InGaZnO4 with an amorphous structure, Ga atom (bonded to 4 O; 3.33 Å from the defect) at interstitial H (charge -1; as H on metal; nearest metals Ga at 1.6 Å, Ga at 2.1 Å, Zn at 3.3 Å, In at 3.3 Å and Ga at 3.3 Å) by LAK on r²SCAN geometries (remark: such values missed their lab check; a learned potential made the glass; usually not the lowest form at this charge) => ⁷¹Ga quadrupole coupling constant (C_Q) 11.1 MHz